water-induced Sn–O bond scission in aqueous Sn(OH)-OSnOH (a molecular model of SnO), hydrolyzed in pure water, 3 more waters included explicitly by ωB97M-V/SMD//B3LYP-D4 (remark: this method missed its lab check; no saddle was found, so a constrained structure stands in for it; includes the metal's uptake of water; the metal may hold too few waters; forms with a further bridge, which can be much lower, were left out) => electronic energy of the Sn–O bond-breaking TS with respect to the isolated reactants -97.2 kJ/mol